Simulation summary

r2SCAN+rVV10 gives an unsupported (111) nanosheet comprising 5 cationic layers of orthorhombic Pca21-HfO2 (polar axis c, with 1 × (NH2⁻ added on the positive face and H⁺ added on the negative face) per 45 Å² cell) (remark: not checked against measurements) a mean bond distance to the cations for 2-coordinate OH on the negatively polarised face of 2.19 Å and an average Bader charge of OH coordinated to 2 cations on the negatively polarized surface of -0.70 e.